Crystal & Method & Remark & Result \\
\hline
Zr$_3$Mg in contact with a-HfO$_2$ & r2SCAN meta-GGA & a learned potential made the glass; this method failed a lab check: effective work function on HfO₂ & effective work function (EWF) 3.393 eV \\
largely disordered BeRh in contact with a-ZrO$_2$, interfacial oxygen 4.5 nm⁻² & r2SCAN meta-GGA & a learned potential made the glass; this method failed its lab check & effective work function (EWF) 4.312 eV \\
crystalline NbAlC$_2$ in contact with a-HfO$_2$, interfacial oxygen 2 nm⁻² & r2SCAN meta-GGA & a learned potential made the glass; this method failed its lab check & effective work function (EWF) 3.603 eV \\
Co3Cr on amorphous SiO2 & r2SCAN meta-GGA & a learned potential made the glass & effective work function (EWF) 4.207 eV; Φ$_m$ of the separated electrode 4.309 eV; W$_{sep}$ (unrelaxed) 1.243 J m-2 \\
In$_3$Ni in contact with a-ZrO$_2$ & r2SCAN meta-GGA & a learned potential made the glass; this method failed a lab check: effective work function on HfO₂ & effective work function (EWF) 3.948 eV \\
crystalline MoTaN2 on amorphous HfO2 & r2SCAN meta-GGA & a learned potential made the glass; this method failed its lab check & effective work function (EWF) 4.833 eV \\
largely disordered PbRh in contact with a-HfO$_2$, interfacial oxygen 2 nm⁻² & r2SCAN meta-GGA & a learned potential made the glass; this method failed its lab check & effective work function (EWF) 5.036 eV \\
Ni$_3$Be in contact with a-Al$_2$O$_3$ & r2SCAN meta-GGA & a learned potential made the glass; this method failed a lab check: effective work function on HfO₂ & effective work function (EWF) 4.479 eV \\
In$_3$Ni in contact with a-Al$_2$O$_3$ & r2SCAN meta-GGA & a learned potential made the glass; this method failed a lab check: effective work function on HfO₂ & effective work function (EWF) 4.025 eV \\
crystalline NbPd in contact with a-ZrO$_2$, interfacial oxygen 7 nm⁻² & r2SCAN meta-GGA & a learned potential made the glass; this method failed its lab check & effective work function (EWF) 3.988 eV \\
InZr on amorphous HfO2 & r2SCAN meta-GGA & a learned potential made the glass; this method failed a lab check: effective work function on HfO₂ & effective work function (EWF) 3.596 eV \\
Ga$_3$Ir in contact with a-HfSiO$_4$ & r2SCAN meta-GGA & a learned potential made the glass; this method failed a lab check: effective work function on HfO₂ & effective work function (EWF) 4.264 eV \\
IrPt in contact with a-HfO$_2$ & r2SCAN meta-GGA & a learned potential made the glass; this method failed a lab check: effective work function on HfO₂ & effective work function (EWF) 5.086 eV \\
crystalline Hf$_3$MoN$_4$ in contact with a-ZrO$_2$ & r2SCAN meta-GGA & a learned potential made the glass; this method failed its lab check & effective work function (EWF) 3.509 eV \\
Ag$_3$W in contact with a-HfO$_2$ & r2SCAN meta-GGA & a learned potential made the glass; this method failed a lab check: effective work function on HfO₂ & effective work function (EWF) 4.035 eV \\
crystalline TaTiN$_2$ in contact with a-HfSiO$_4$ & r2SCAN meta-GGA & a learned potential made the glass; this method failed its lab check & effective work function (EWF) 5.323 eV \\
CoLu in contact with a-ZrO$_2$ & r2SCAN meta-GGA & a learned potential made the glass; this method failed a lab check: effective work function on HfO₂ & effective work function (EWF) 3.636 eV \\
Sn$_3$Pt in contact with a-ZrO$_2$ & r2SCAN meta-GGA & a learned potential made the glass; this method failed a lab check: effective work function on HfO₂ & effective work function (EWF) 4.256 eV \\
crystalline TiZrC$_2$ in contact with a-HfSiO$_4$, interfacial oxygen 4.5 nm⁻² & r2SCAN meta-GGA & a learned potential made the glass; this method failed its lab check & effective work function (EWF) 3.963 eV \\
crystalline Cd in contact with a-ZrO$_2$ & r2SCAN meta-GGA & a learned potential made the glass; this method failed its lab check & effective work function (EWF) 3.867 eV \\
largely disordered IrSc on amorphous ZrO2 with 4.5 O/nm² between them & r2SCAN meta-GGA & a learned potential made the glass; this method failed its lab check & effective work function (EWF) 3.606 eV \\
PbZr in contact with a-HfSiO$_4$ & r2SCAN meta-GGA & a learned potential made the glass; this method failed a lab check: effective work function on HfO₂ & effective work function (EWF) 4.039 eV \\
Ni3Mn on amorphous HfO2 & r2SCAN meta-GGA & a learned potential made the glass; this method failed a lab check: effective work function on HfO₂ & effective work function (EWF) 4.289 eV \\
crystalline Mo3NbN4 on amorphous ZrO2 with 2 O/nm² between them & r2SCAN meta-GGA & a learned potential made the glass; this method failed its lab check & effective work function (EWF) 4.173 eV \\
crystalline Mo$_3$NbN$_4$ in contact with a-HfSiO$_4$ & r2SCAN meta-GGA & a learned potential made the glass; this method failed its lab check & effective work function (EWF) 4.109 eV \\
largely disordered Ca$_3$Pd in contact with a-HfO$_2$, interfacial oxygen 2 nm⁻² & r2SCAN meta-GGA & a learned potential made the glass; this method failed its lab check & effective work function (EWF) 3.259 eV \\
Ir$_3$Hf in contact with a-ZrO$_2$ & r2SCAN meta-GGA & a learned potential made the glass; this method failed a lab check: effective work function on HfO₂ & effective work function (EWF) 4.437 eV \\
W3Re on amorphous Al2O3 & r2SCAN meta-GGA & a learned potential made the glass; this method failed a lab check: effective work function on HfO₂ & effective work function (EWF) 4.163 eV \\
largely disordered BeRu in contact with a-ZrO$_2$, interfacial oxygen 4.5 nm⁻² & r2SCAN meta-GGA & a learned potential made the glass; this method failed its lab check & effective work function (EWF) 4.284 eV \\
crystalline Nb$_3$TaN$_4$ in contact with a-Al$_2$O$_3$, interfacial oxygen 2 nm⁻² & r2SCAN meta-GGA & a learned potential made the glass; this method failed its lab check & effective work function (EWF) 4.600 eV \\
crystalline MoVN$_2$ in contact with a-ZrO$_2$ & r2SCAN meta-GGA & a learned potential made the glass; this method failed its lab check & effective work function (EWF) 3.693 eV \\
largely disordered Al$_3$Au in contact with a-Al$_2$O$_3$, interfacial oxygen 2 nm⁻² & r2SCAN meta-GGA & a learned potential made the glass; this method failed its lab check & effective work function (EWF) 3.671 eV \\